Crystal & Space group & System & Theory & Remark & Net spin on the atom (in its Voronoi cell) [electrons] \\
\hline
HfO2 & Pca21 & C on O's site next to Y on Hf's site, charge 0, spin 1/2, on the O site with 4 Hf at a mean 2.18 Å, about C1 symmetry, nucleus: Hf with 6 O at 2.06 to 2.24 Å and 1 C at 2.38 Å, 2.38 Å from the atom with the most spin & r2SCAN on HSE06 geometries & the electron may be partly the host's own & 0.052 \\